DFT results

compound; system; method; remark; quadrupole coupling C_Q of ¹⁷O [MHz]
a-InGaZnO4 at a low density of 4.75 g/cm³; O atom (bonded to 2 In and 1 Ga at 1.86 to 2.16 Å), defect-free, quenched sample 8; HSE06 on r2SCAN geometries; "such values missed their lab check; a learned potential made the glass"; 5.06